Computed values

When an ordered Hf0.5Zr0.5C(11-20) slab (#187) (5.0 Å thick layer) is calculated with PBEsol, the surface energy is 3.64 J/m².